Computed values

## reaction H2* + Br* → HBr* + H* on Si-terminated C49-TiSi2(021) (axes a < c < b)
harmonic transition-state theory on rev-vdW-DF2 results
remark: this method missed its lab check on barriers
common logarithm of the rate constant of the forward reaction in s⁻¹ per site, at 200 °C and unit coverages: -5.0
common logarithm of the rate constant of the forward reaction in s⁻¹ per site, at 300 °C and unit coverages: -2.5
common logarithm of the rate constant of the forward reaction in s⁻¹ per site, at 400 °C and unit coverages: -0.7
lg(k_rev/s⁻¹) at 300 °C, site-normalised, unit coverages: 8.7

## InGaZnO4 (P2/m), Si on Ga's site next to Si on Ga's site, Ga and Zn ordered in rows, charge +2, Ci but nearly C2h symmetry, local vibrational mode: the 3rd highest of 8
PBEsol at r²SCAN's lattice results
remark: its lab check passed, but had no case like this
harmonic frequency ω: 833 cm^-1

## 6-atom In nucleus on a Ru(0001) substrate, lowest form found, unreacted with the surface
RPBE results
remark: the same calculation in r2SCAN+rVV10 missed its lab check; a larger cell may hold a lower, longer shape
energy gain per atom on clustering of isolated adatoms (positive if clustering is favorable): 0.07 eV
E_detach (one atom to an isolated adatom): 0.20 eV
energy released per atom on forming the adsorbed cluster from free gas-phase atoms (positive if exothermic): 2.77 eV
fragmentation energy into adsorbed clusters of 4 and 2 atoms: 0.26 eV
fragmentation energy into adsorbed clusters of 3 and 3 atoms: 0.15 eV

## amorphous In-Ga-Zn oxide (In:Ga:Zn = 3:1:2), O atom (bonded to 2 In, 1 Ga and 1 Zn; 2.86 Å from the defect) at an O vacancy holding two H (charge 0; as two H on metals; the missing O was bonded to 2 In and 1 Ga; nearest metals In at 1.8 Å, Ga at 2.1 Å, In at 2.4 Å, Ga at 3.1 Å and Zn at 3.4 Å)
LAK on r²SCAN geometries results
remark: such values missed their lab check; a learned potential made the glass; includes a lasting rearrangement of the glass
¹⁷O quadrupole coupling C_Q (eQV_zz/h): 3.03 MHz

## the first transition state in the aqueous cleavage of the Si-N bond of Si(NHSiH3)2F-NHSiH3 (a cluster model of silicon nitride) by H2O2 (keeping its O-O bond), 3 further explicit waters, etchant at 1 mol/L, associative path; at this point: Si-O forms and H transfer
ωB97M-V/SMD//B3LYP-D4 results
Wiberg index of the scissile Si–N bond to the leaving group: 0.75
partial charge on the central Si from IAO population analysis: 1.77 e
intrinsic atomic orbital (IAO) charge of the departing nitrogen: -1.18 e
Si-O Wiberg bond order (forming bond): 0.36

## gas-phase dissociative ionization e⁻ + InH(NMe2)2 → InH(NMe2) + NMe2⁺ + 2 e⁻
ωB97M-V//ωB97X-D3(BJ) results
remark: not checked against measurements; a ground state's spin is unsure; the ion is taken intact, though it has a lower isomer
thermodynamic threshold (T = 0 K): 11.32 eV

## wurtzite AlN in which Hf replaces 8.33% of the cations and C replaces 8.33% of the anions, stress-free, one quasi-random Al44Hf4C4N44 cell, uniform polarization reversal through the layered hexagonal structure
HSE06 on r²SCAN+rVV10 geometries results
remark: not checked against measurements
polarization switching barrier: 190.5 meV per formula unit

## gas-phase dissociative electron attachment e⁻ + GeH2Me → GeHMe + H⁻
ωB97M-V//ωB97X-D3(BJ) results
remark: not checked against measurements
thermodynamic threshold (T = 0 K): 1.54 eV

## quartz (silica) (#154), nearest-neighbor V_O–B_Si pair, charge 0, spin 1/2, about C1 symmetry, nucleus: B with 3 O at 1.36 to 1.37 Å, part of the defect, 3.6 Å from the atom with the most spin
r²SCAN on HSE06 geometries results
remark: in a test radical the isotropic part was over 25% off the all-electron value
isotropic ¹¹B hyperfine coupling constant: -0.53 MHz
A_dip(¹¹B) (A∥ = A_iso + 2A_dip): 0.84 MHz

## elementary step *Al(CH3)2 + *WO2Cl2 → *Al(CH3)2Cl + *WO2Cl on the W(110) surface
harmonic transition-state theory on rev-vdW-DF2 results
remark: this method missed its lab check on barriers; a pose with a barely broken bond is lower; only an estimate, as no saddle converged
common logarithm of the rate constant of the forward reaction in s⁻¹ per site, at 200 °C and unit coverages: 11.2
common logarithm of the rate constant of the forward reaction in s⁻¹ per site, at 300 °C and unit coverages: 11.3
common logarithm of the rate constant of the forward reaction in s⁻¹ per site, at 400 °C and unit coverages: 11.5

## fluorine substituting for oxygen in amorphous indium gallium zinc oxide (In:Ga:Zn = 2:1:1), at an O site originally bonded to Ga at 1.86 Å, Ga at 1.90 Å, In at 2.05 Å, Fermi level at the conduction band minimum, against ½F2 and ½O2
DD-PBE0 results
remark: a learned potential made the glass; not checked against measurements; one site in one model
defect formation energy, q = +1: -0.58 eV

## gaseous NEt3, name: triethylamine
binary-encounter-Bethe (BEB) theory on Hartree-Fock orbitals with an ωB97M-V threshold results
remark: not checked against measurements
electron collisional ionisation rate coefficient in a Maxwellian plasma with kT_e = 2 eV: 4.9e-16 m³/s
electron collisional ionisation rate coefficient in a Maxwellian plasma with kT_e = 3 eV: 3.4e-15 m³/s
electron collisional ionisation rate coefficient in a Maxwellian plasma with kT_e = 5 eV: 2.2e-14 m³/s
electron collisional ionisation rate coefficient in a Maxwellian plasma with kT_e = 10 eV: 1.2e-13 m³/s

## GaN, layered hexagonal, buckling suppressed by constraint, B dopant on 16.7% of cation sites, clamped to the wurtzite phase's (0001) plane at 0% biaxial strain, one quasi-random Ga40B8N48 cell
GGA-PBEsol results
remark: not checked against measurements
cell length a: 3.074 Å
cell length c: 5.366 Å

## Rh on Pd's site in amorphous Pd80Si20, mean over sites
r²SCAN results
remark: not checked against measurements; a learned potential made the glass
substitutional energy with respect to bulk rhodium and bulk palladium: 0.33 eV

## 5-layer stack of MoS2 in AbA BcB CbC BaB AbA stacking, sites lettered from the bottom, anions in capitals
HSE06 on r²SCAN+rVV10 geometries results
remark: not checked against measurements
calculated E_gap: 1.48 eV

## an isolated pair of neutral Li and Al atoms, lowest electronic state found, relative to the separate atoms
scalar-relativistic LDA results
remark: not checked against measurements
interatomic potential at 0.05 Å: 8102.5 eV
interatomic potential at 0.07 Å: 5201.1 eV
interatomic potential at 0.1 Å: 3123.8 eV
interatomic potential at 0.125 Å: 2204.0 eV
interatomic potential at 0.15 Å: 1624.5 eV
interatomic potential at 0.2 Å: 970.4 eV